Simulation summary

According to DFT (PBE), gamma′-Fe4C (ferromagnetic configuration) has an E_form of 0.12 eV/atom.

At the GW (G0W0@PBE) level, SrTiO3 (strontium titanium oxide) [Amm2] shows a theoretical smallest direct gap of 4.061 eV. Measurements on SrTiO3 (Pm-3m) find a smallest direct gap of 3.74 eV (photoelectrolysis quantum efficiency).

At the DFT (PBEsol) level, B3Al2P3As2 [Imm2] shows an E_form of -0.14 eV/atom.

According to PET-OMAD-S (machine-learned potential), Ga2PAs [P3m1] has an average volume per atom of 21.4 Å³ per atom.

According to r2SCAN meta-GGA, 4H-Ge [P63/mmc] (-1% biaxial strain in the (0001) plane) has an energy difference ΔE with respect to the unstrained lattice of 2.579 meV per atom and a mean biaxial stress (tension positive) of -1.940 GPa.

According to r2SCAN meta-GGA, LaBi [Fm-3m] (remark: without LO-TO splitting) has a top zone-centre optical mode of 100 cm⁻¹.

At the DFT (PBE) level, α-cristobalite germanium oxide ((001) in-plane biaxial strain of -1.6%) shows a lattice strain Δd/d0 of the (001) planes of 0.833 %.

According to DFT (PBE), PbSnSSe [P4/mmm] has an average volume per atom of 27.6 Å³ per atom.

According to DFT (PBE), 2H-copper indium oxide [P6_3/mmc] ((11-20) in-plane biaxial strain of -1.6%) has a theoretical smallest direct gap of 0.692 eV.

According to PET-OMat-S (machine-learned potential), intermetallic CoPtPdMn [Pmmm] (remark: not the ground state; without LO-TO splitting) has a top zone-centre optical mode of 227 cm⁻¹.

According to PET-OMat-S (machine-learned potential), ordered Sc0.6Al0.4N [R-3m] has an average volume per atom of 10.3 Å³ per atom.

According to DFT (PBEsol), iron nickel boride (FeNiB2) [Amm2] ((001) in-plane biaxial strain of -0.5%) has a magnetic moment per atom of 0.23 μB/atom.